Simulation summary

Sr4Pd5Zn3 [Pm], (10-1) surface; DFT (r2SCAN); surface energy: 0.65 J/m²